First-principles data

Ge3 Si1 (space group P-4m2, tetragonal), (001) in-plane biaxial strain of +1.2%
functional: LDA
lowest zone-centre optic mode frequency (negative when imaginary): 89.93 cm^-1

wurtzite GaP (space group P63mc)
functional: LDA
lowest zone-centre optic mode frequency (negative when imaginary): 74.18 cm^-1